Calculated properties

We ran GGA-PBEsol on the Fe<sub>Mn</sub> defect (4-fold site) in Mn5 Ni1 S8 in I-4m2 (sublattice concentration 1/10) and found that its substitution energy E<sub>sub</sub> is 0.13 eV.
When C1 Sn2 Y4(100) in I4/mmm (7.1 Å thick) is calculated with HSE, the computed E<sub>g</sub> is 0.00 eV.
When Zr<sub>3</sub>AlC<sub>2</sub> MAX phase is calculated with r2SCAN+D3(BJ)-ATM, the DOS near E<sub>F</sub> (about ±0.4 eV) is 0.275 states/eV per atom.
When a 2D slab of Br2 Co1 O3 Sb2 in P-1 (N = 2 layers) is calculated with HSE (remark: not the ground state), the computed E<sub>g</sub> is 3.39 eV.